First-principles data

| crystal | case | functional | remark | result |
|---|---|---|---|---|
| Ru(0001) + (2×2)-O_hcp at θ = 1/4 | reaction Hf(NMe2)4 → C8H23HfN4* + H* (by C-H scission, on the surface's metal atoms; Hf(NMe2)4 = tetrakis(dimethylamido)hafnium) at a full inhibitor layer of aniline (bound by aniline → C6H6N* + ½ H2; 4.0 per nm²), surface cell area 1.76 nm², p = 10 Pa | transition-state theory on optB88-vdW//r2SCAN+rVV10 | not checked against measurements; a product has no bond to the surface, and might desorb; assumes that the H is carried off; with estimated vibrations | log10 of the site-normalized net reaction rate in s⁻¹ at 150 °C, with competing channels neglected -13.7; log10 of the site-normalized net reaction rate in s⁻¹ at 250 °C, with competing channels neglected -12.2; log10 of the site-normalized net reaction rate in s⁻¹ at 350 °C, with competing channels neglected -11.1 |
| amorphous HfO2 surface bearing 6.7 OH groups per nm² | reaction O-H* + Hf(NO3)4 → O-Hf(NO3)3* + HNO3 at a full inhibitor layer of bis(dimethylamino)dimethylsilane (bound by SiMe2(NMe2)2 + H* → SiC4H12N* + C2H7N; 1.7 per nm²), less one molecule per cell,, surface cell area 1.19 nm², p = 10 Pa | transition-state theory on r2SCAN+rVV10 | not checked against measurements; from a constrained structure, not a true saddle; one patch of a glass that a learned potential made; other bonds change too; with estimated vibrations | log10 of the site-normalized net reaction rate in s⁻¹ at 150 °C, with competing channels neglected 4.1; log10 of the site-normalized net reaction rate in s⁻¹ at 250 °C, with competing channels neglected 4.0; log10 of the site-normalized net reaction rate in s⁻¹ at 350 °C, with competing channels neglected 4.0 |
| bare Cu(111) slab | reaction Ru(tmm)(CO)3 → Ru(tmm)(CO)2* + CO* (Ru(tmm)(CO)3 = tricarbonyl(trimethylenemethane)ruthenium) at a full inhibitor layer of (dimethylamino)dimethyl(octyl)silane (bound by SiMe2(nOct)(NMe2) → SiC12H28N* + ½ H2; 1.3 per nm²), less one molecule per cell,, surface cell area 1.48 nm², p = 10 Pa | transition-state theory on optB88-vdW//r2SCAN+rVV10 | not checked against measurements; the product can fall back, so it assumes a further step that takes 1 s; with estimated vibrations | log10 of the site-normalized net reaction rate in s⁻¹ at 150 °C, with competing channels neglected 1.0; log10 of the site-normalized net reaction rate in s⁻¹ at 250 °C, with competing channels neglected -1.5; log10 of the site-normalized net reaction rate in s⁻¹ at 350 °C, with competing channels neglected -3.3 |
| bare TiN(100) surface | reaction LaCp3 → C15H14La* + H* (by C-H scission, on the surface's metal atoms; LaCp3 = tris(cyclopentadienyl)lanthanum) at a full inhibitor layer of butanethiol (bound by BuSH → C4H9S* + ½ H2; 5.6 per nm²), less one molecule per cell,, surface cell area 1.78 nm², p = 10 Pa | transition-state theory on rev-vdW-DF2//r2SCAN+rVV10 | not checked against measurements; from a constrained structure, not a true saddle; the final products' energy is unknown; the inhibitors move aside, over an unknown barrier; the reference layer relaxed to a lower form; with estimated vibrations | log10 of the site-normalized net reaction rate in s⁻¹ at 150 °C, with competing channels neglected -34.2; log10 of the site-normalized net reaction rate in s⁻¹ at 250 °C, with competing channels neglected -27.8; log10 of the site-normalized net reaction rate in s⁻¹ at 350 °C, with competing channels neglected -23.5 |
| β-Si3N4(0001) with 6.0 OH and 6.0 NH per nm², carrying the product of O-H* + Ru(dmpd)2 → O-Ru(dmpd)* + Hdmpd | reaction Ru(dmpd)* + H2 → RuH(dmpd)* + H* (with that H on an atom that held the fragment), surface cell area 1.50 nm², p = 10 Pa | transition-state theory on rev-vdW-DF2//r2SCAN+rVV10 | not checked against measurements; the precursor's own reaction is doubtful; the product can fall back, so it assumes a further step that takes 1 s; the slab has a lower form | log10 of the site-normalized net reaction rate in s⁻¹ at 150 °C, with competing channels neglected -14.1; log10 of the site-normalized net reaction rate in s⁻¹ at 250 °C, with competing channels neglected -13.5; log10 of the site-normalized net reaction rate in s⁻¹ at 350 °C, with competing channels neglected -13.1; log10 of the site-normalized net reaction rate in s⁻¹ at 450 °C, with competing channels neglected -12.8 |
| amorphous SiO2 surface bearing 4.1 OH groups per nm² | reaction Mo(MeCp)(CO)2(NO) → Mo(MeCp)(CO)(NO)* + CO (Mo(MeCp)(CO)2(NO) = dicarbonyl(methylcyclopentadienyl)(nitrosyl)molybdenum) at a full inhibitor layer of (dimethylamino)trimethylsilane (bound by SiMe3(NMe2) + H* → SiC3H9* + C2H7N; 2.8 per nm²), less one molecule per cell,, surface cell area 1.45 nm², p = 10 Pa | transition-state theory on rev-vdW-DF2//r2SCAN+rVV10 | not checked against measurements; an unconfirmed saddle; one patch of a glass that a learned potential made; the slab has a lower form; with estimated vibrations | log10 of the site-normalized net reaction rate in s⁻¹ at 150 °C, with competing channels neglected -17.1; log10 of the site-normalized net reaction rate in s⁻¹ at 250 °C, with competing channels neglected -14.2; log10 of the site-normalized net reaction rate in s⁻¹ at 350 °C, with competing channels neglected -12.2 |
| bare W(110) slab | reaction [C6H5O3P]H* + Hf(NMe2)4 → [C6H5O3P]Hf(NMe2)3* + HNMe2 (Hf(NMe2)4 = tetrakis(dimethylamido)hafnium) at a full inhibitor layer of phenylphosphonic acid (bound by PhPO3H2 → PC6H6O3* + ½ H2; 2.0 per nm²), surface cell area 1.48 nm², p = 10 Pa | transition-state theory on r2SCAN+rVV10 | not checked against measurements; an upper limit; other bonds change too; with estimated vibrations | log10 of the site-normalized net reaction rate in s⁻¹ at 150 °C, with competing channels neglected 4.1; log10 of the site-normalized net reaction rate in s⁻¹ at 250 °C, with competing channels neglected 4.1; log10 of the site-normalized net reaction rate in s⁻¹ at 350 °C, with competing channels neglected 4.0 |
| bare Rh(111) slab | reaction Ru(EtCp)2 → C14H17Ru* + H* (by C-H scission; Ru(EtCp)2 = bis(ethylcyclopentadienyl)ruthenium) at a full inhibitor layer of aniline (bound by aniline → C6H6N* + ½ H2; 3.0 per nm²), surface cell area 0.99 nm², p = 10 Pa | transition-state theory on rev-vdW-DF2//r2SCAN+rVV10 | not checked against measurements; assumes that the H is carried off; crowded by its periodic images; its electronic state is in doubt; r2SCAN+rVV10's magnetism here may be an artefact; with estimated vibrations | log10 of the site-normalized net reaction rate in s⁻¹ at 150 °C, with competing channels neglected -10.4; log10 of the site-normalized net reaction rate in s⁻¹ at 250 °C, with competing channels neglected -8.7; log10 of the site-normalized net reaction rate in s⁻¹ at 350 °C, with competing channels neglected -7.5 |
| a-MoO3 surface (4.1 OH nm⁻²) representing the native oxide of molybdenum | reaction Mo(MeCp)(CO)2(NO) → Mo(MeCp)(CO)(NO)* + CO (Mo(MeCp)(CO)2(NO) = dicarbonyl(methylcyclopentadienyl)(nitrosyl)molybdenum), surface cell area 1.46 nm², p = 10 Pa | transition-state theory on r2SCAN+rVV10 | this method missed its lab check on sticking probabilities; an upper limit; from a constrained structure, not a true saddle; one patch of a glass that a learned potential made; other bonds change too; with estimated vibrations | log10 of the site-normalized net reaction rate in s⁻¹ at 150 °C, with competing channels neglected 1.7; log10 of the site-normalized net reaction rate in s⁻¹ at 250 °C, with competing channels neglected 0.9; log10 of the site-normalized net reaction rate in s⁻¹ at 350 °C, with competing channels neglected 0.4; log10 of the site-normalized net reaction rate in s⁻¹ at 450 °C, with competing channels neglected 0.0 |
| amorphous Ta2O5 surface bearing 4.7 OH groups per nm² | reaction [C4H10O3P]* + Ru(tmm)(CO)3 → [C4H10O3P]Ru(tmm)(CO)2* + CO (Ru(tmm)(CO)3 = tricarbonyl(trimethylenemethane)ruthenium) at a full inhibitor layer of butylphosphonic acid (bound by BuPO3H2 + OH* → PC4H10O3* + H2O; 4.7 per nm²), surface cell area 1.27 nm², p = 10 Pa | transition-state theory on ωB97M-V//r2SCAN+rVV10 | not checked against measurements; a higher saddle may lie on the way; from a constrained structure, not a true saddle; one patch of a glass that a learned potential made; the separated products may be too high; the slab has a lower form; with estimated vibrations | log10 of the site-normalized net reaction rate in s⁻¹ at 150 °C, with competing channels neglected -23.9; log10 of the site-normalized net reaction rate in s⁻¹ at 250 °C, with competing channels neglected -19.5; log10 of the site-normalized net reaction rate in s⁻¹ at 350 °C, with competing channels neglected -16.5 |
| disordered RuO2/Ru(0001) with 3.8 OH nm⁻², a stand-in for ruthenium's native oxide | reaction Ru(tmm)(CO)3 → Ru(tmm)(CO)2* + CO (Ru(tmm)(CO)3 = tricarbonyl(trimethylenemethane)ruthenium) at a full inhibitor layer of butylphosphonic acid (bound by BuPO3H2 + OH* → PC4H10O3* + H2O; 3.8 per nm²), surface cell area 1.57 nm², p = 10 Pa | transition-state theory on r2SCAN+rVV10 | not checked against measurements; from a constrained structure, not a true saddle; one patch of a glass that a learned potential made; the final products' energy is unknown; with estimated vibrations | log10 of the site-normalized net reaction rate in s⁻¹ at 150 °C, with competing channels neglected -40.3; log10 of the site-normalized net reaction rate in s⁻¹ at 250 °C, with competing channels neglected -32.8; log10 of the site-normalized net reaction rate in s⁻¹ at 350 °C, with competing channels neglected -27.6 |
| bare Co(0001) slab | reaction MoO2Cl2 → MoO2Cl2* (between the inhibitors) at a full inhibitor layer of butanal (bound by butanal → C4H7O* + ½ H2; 6.1 per nm²), less one molecule per cell,, surface cell area 1.47 nm², p = 10 Pa | transition-state theory on rev-vdW-DF2//r2SCAN+rVV10 | not checked against measurements; from a constrained structure, not a true saddle; the inhibitors move aside, over an unknown barrier; the product can fall back, so it assumes a further step that takes 1 s; the reference layer relaxed to a lower form; the top may be a constrained point on the way into the layer; with estimated vibrations | log10 of the site-normalized net reaction rate in s⁻¹ at 250 °C, with competing channels neglected -4.9; log10 of the site-normalized net reaction rate in s⁻¹ at 400 °C, with competing channels neglected -4.4; log10 of the site-normalized net reaction rate in s⁻¹ at 550 °C, with competing channels neglected -5.9 |